Computed values

- Hf2Ir6B in #225: PBE heat of formation -0.84 eV/atom